Computed values

| formula | system | functional | remark | vacancy-mediated migration barrier of substitutional Re on Ir sites along [-101], as an Re–vacancy pair [eV] | vacancy-mediated migration barrier of substitutional Re on Ir sites along [1-21], as an Re–vacancy pair [eV] |
|---|---|---|---|---|---|
| Re migration along the Ti-terminated Ir(111)/TiN(111) coincidence interface | surface cell ratio 16:13, misorientation 13.9°, ε1 = 0.8% and ε2 = 0.8% in TiN | DFT-r2SCAN | this method missed its lab check; an idealized interface; metastable, as the host can rebuild around the defect; not relaxed in its magnetic state | 3.35 | 3.35 |